r2SCAN+rVV10 predicts that C<sub>2</sub>H<sub>2</sub> on fluorinated m-HfO<sub>2</sub>(-111), surface F density 18.3 × 10¹⁴ cm⁻² (associative (non-dissociative) adsorption at 0.76 nm⁻²) (remark: the surface is metastable, as it has a lower form) has a shortest nonbonded C···Hf distance between adsorbate C and surface Hf of 3.36 Å, a largest change in C-H bond length on adsorption of 0.004 Å and a largest Δr(C–C) upon adsorption of 0.003 Å.
transition-state theory on optB88-vdW//r2SCAN+rVV10 gives PCl3 adsorbed on (110) face of silicon in which every outermost atom carries one hydrogen atom (1.25 nm² slab cell, gas phase at 10 Pa) (remark: not checked against measurements) a log10 of the equilibrium fractional coverage by the intact molecule at 250 °C, ignoring reactions of -8.7.